Simulation summary

Q: What does HSE give for SrTa2O6 (space group C2/m) (+0.5% biaxial strain in the (100) plane)?
A: The longest Ta–neighbour distance in the first coordination sphere is 2.210 Å and the ε_⊥ (normal to the (100) plane) is -0.334 %.

Q: What does r²SCAN give for monoclinic TaNb2Co2Al7 (space group No. 8) (-0.75% uniaxial strain parallel to [010])?
A: The longest Ta–neighbour distance in the first coordination sphere is 2.884 Å and the mean transverse normal strain is 0.138 %.

Q: What does r²SCAN give for TaNb4Ru5 (space group P2/m) (+2.4% uniaxial strain along [001])?
A: The longest Ta–neighbour distance in the first coordination sphere is 2.654 Å and the mean transverse normal strain is -0.793 %.

Task: estimate the r²SCAN result for Ta2Ni5Pd5 (space group Pmmm) (-2% uniaxial strain along [010]).
Answer: longest Ta–neighbour distance in the first coordination sphere 2.690 Å and mean transverse normal strain 0.779 %

Task: estimate the GGA-PBEsol result for Cr3Hf2Ta3C8 (space group P2/m) (+3% uniaxial strain along [001]).
Answer: longest Ta–neighbour distance in the first coordination sphere 2.226 Å and mean transverse normal strain -0.715 %

Task: estimate the r²SCAN result for orthorhombic lanthanum tantalate (+1.5% uniaxial strain parallel to [100]).
Answer: longest Ta–neighbour distance in the first coordination sphere 2.076 Å and mean transverse normal strain -0.493 %

Task: estimate the r²SCAN result for monoclinic HfTa2W8 (space group No. 12) (-0.75% uniaxial strain parallel to [001]).
Answer: longest Ta–neighbour distance in the first coordination sphere 3.258 Å and mean transverse normal strain 0.243 %

Q: What does r²SCAN give for monoclinic tantalum diarsenide (TaAs2) (space group No. 12) (+1.5% uniaxial strain parallel to [010])?
A: The longest Ta–neighbour distance in the first coordination sphere is 3.473 Å and the mean transverse normal strain is -0.294 %.

Q: What does r²SCAN give for Ta3V3N10 (space group Amm2) (+1% biaxial strain in the (001) plane)?
A: The longest Ta–neighbour distance in the first coordination sphere is 2.154 Å and the ε_⊥ (normal to the (001) plane) is -0.808 %.

Q: What does r²SCAN give for orthorhombic TaTi3C2Ge2 (space group No. 25)?
A: The longest Ta–neighbour distance in the first coordination sphere is 2.232 Å.

Task: estimate the r²SCAN result for monoclinic TaNiPt (space group No. 12) (+1% (001) biaxial strain).
Answer: longest Ta–neighbour distance in the first coordination sphere 2.830 Å and ε_⊥ (normal to the (001) plane) -0.837 %

Q: What does r²SCAN give for monoclinic TaWMo3 (space group No. 8) (-3.6% (001) biaxial strain)?
A: The longest Ta–neighbour distance in the first coordination sphere is 2.893 Å and the ε_⊥ (normal to the (001) plane) is 4.573 %.

Task: estimate the r2SCAN+D3(BJ) result for monoclinic Ta3SBr7 (space group No. 8) (-1.5% uniaxial strain parallel to [010]).
Answer: longest Ta–neighbour distance in the first coordination sphere 2.844 Å and mean transverse normal strain 0.349 %

Q: What does r²SCAN give for orthorhombic Hf3Ta4TiSi4 (space group No. 38) (-2% (001) biaxial strain)?
A: The longest Ta–neighbour distance in the first coordination sphere is 3.373 Å and the ε_⊥ (normal to the (001) plane) is 1.175 %.

Q: What does r²SCAN give for monoclinic ZrTaW2C4 (space group No. 12) (4.5 GPa)?
A: The longest Ta–neighbour distance in the first coordination sphere is 2.274 Å and the ΔV/V_0 is -1.374 %.

Q: What does r²SCAN give for orthorhombic TaMoAsP (space group No. 44) (+1.5% uniaxial strain parallel to [100])?
A: The longest Ta–neighbour distance in the first coordination sphere is 2.621 Å and the mean transverse normal strain is -0.429 %.